First-principles data

SnPtMgLi [F-43m]; r2SCAN; density of electronic states g(E) within roughly 0.2 eV on either side of the Fermi level: 0.260 states/eV per atom; mean magnitude of the group velocity on the Fermi surface: 10.19 10⁵ m/s
PdCoFe [I4mm]; PBEsol (remark: doubtful); density of electronic states g(E) within roughly 0.2 eV on either side of the Fermi level: 0.868 states/eV per atom
NiTiGe2Si2 [C2]; PBEsol; density of electronic states g(E) within roughly 0.2 eV on either side of the Fermi level: 0.529 states/eV per atom
BiInCu4 [P-6m2], under an applied pressure of 4 GPa; r2SCAN; density of electronic states g(E) within roughly 0.2 eV on either side of the Fermi level: 0.296 states/eV per atom
Ca2Y2CP2 [P-6m2]; PBEsol (remark: doubtful); density of electronic states g(E) within roughly 0.2 eV on either side of the Fermi level: 0.133 states/eV per atom
VOS [Pmn2_1], fixed TaOS cell; PBEsol; density of electronic states g(E) within roughly 0.2 eV on either side of the Fermi level: 0.370 states/eV per atom; spin polarization around the Fermi energy: 80.56 %
Pt3CoSi4 [Pm], (001) biaxial strain, ε = +1.5%; LAK; density of electronic states g(E) within roughly 0.2 eV on either side of the Fermi level: 0.251 states/eV per atom
MnPtCo2Ni4 [Pmm2]; PBEsol; density of electronic states g(E) within roughly 0.2 eV on either side of the Fermi level: 1.479 states/eV per atom; spin polarization around the Fermi energy: -22.97 %; highest spin moment of any atom: 2.779 μ_B